Simulation summary

Sc3InGa2N6 (space group Cm, #8), O on the N site (next to 1 Ga and 5 Sc), 1 out of 12 by PBEsol → ΔE_sub -2.28 eV